First-principles data

- HfZrIn6 (space group I4mm): RPBE mean density of states in a window of roughly ±0.2 eV centred on E_F 0.275 states/eV per atom
- NiSiC (space group F4̄3m): TPSS mean density of states in a window of roughly ±0.2 eV centred on E_F 0.290 states/eV per atom, Fermi-surface average of v_F 4.962 10⁵ m/s
- rutile NbO₂, at 6 GPa: r2SCAN+rVV10 mean density of states in a window of roughly ±0.2 eV centred on E_F 0.439 states/eV per atom
- SnTe (space group Fm3̄m), at the lattice parameters of GeTe: PBE (remark: doubtful) mean density of states in a window of roughly ±0.2 eV centred on E_F 0.068 states/eV per atom
- L11 PtAg (space group R-3m): PBEsol mean density of states in a window of roughly ±0.2 eV centred on E_F 0.419 states/eV per atom, Fermi-surface average of v_F 8.112 10⁵ m/s
- ordered Ba₀.₅Sr₀.₅TaO₃ (space group Imm2), at the lattice parameters of BaSrRu₂O₆: rSCAN mean density of states in a window of roughly ±0.2 eV centred on E_F 0.204 states/eV per atom
- Ti₃CN₂ (space group P3̄m1), (112̄0)-plane biaxial strain: +1.5%: PBE (remark: doubtful: the k-mesh, or the interpolation on it, may be too coarse) mean density of states in a window of roughly ±0.2 eV centred on E_F 0.400 states/eV per atom
- Co₃PdSi₄ (space group R3): PBE mean density of states in a window of roughly ±0.2 eV centred on E_F 0.435 states/eV per atom
- Li2MnCoP2 (space group P-4m2), +1% biaxial strain in the (001) plane, other dimensions held: PBE+rVV10L mean density of states in a window of roughly ±0.2 eV centred on E_F 0.539 states/eV per atom, strain energy E_s 1.721 meV per atom, mean in-plane stress (negative in compression) 2.087 GPa
- CdSnSb₂ (space group P3m1), +1% strain applied along the [0001] axis: PW91 mean density of states in a window of roughly ±0.2 eV centred on E_F 0.272 states/eV per atom
- RuCu (space group Pm3̄m), at 12 GPa: PBE mean density of states in a window of roughly ±0.2 eV centred on E_F 1.194 states/eV per atom, Fermi-surface average of v_F 3.935 10⁵ m/s
- CaCuOSe (space group Pmmm), at the lattice parameters of CaCuOS: SCAN mean density of states in a window of roughly ±0.2 eV centred on E_F 0.203 states/eV per atom, Fermi-surface average of v_F 7.035 10⁵ m/s
- PdPtSn8 (space group C222), +3% uniaxial strain along [100]: r²SCAN (remark: doubtful) mean density of states in a window of roughly ±0.2 eV centred on E_F 0.360 states/eV per atom, strain energy E_s 5.036 meV per atom
- Li₅ScN₂Te (space group P4/mmm): LDA (remark: doubtful) mean density of states in a window of roughly ±0.2 eV centred on E_F 0.070 states/eV per atom
- CaNi₂P₂ (space group I4/mmm), +3.6% strain applied along the [001] axis: r²SCAN mean density of states in a window of roughly ±0.2 eV centred on E_F 0.450 states/eV per atom
- CoIr3Ni2Si3 (space group I-4m2): r²SCAN mean density of states in a window of roughly ±0.2 eV centred on E_F 0.849 states/eV per atom, DOS spin polarization near E_F -30.36 %, largest local spin magnetic moment μ_spin 1.523 μB